Calculated properties

We ran r2SCAN meta-GGA on PbZnS2 [P-4m2] and found that its volume is 26.4 Å³/atom. When AlInCu2O4 [C2/m] (-0.5% biaxial strain in the (001) plane) is calculated with DFT (PBEsol) (remark: without LO-TO splitting), the highest zone-center phonon is 714 cm-1.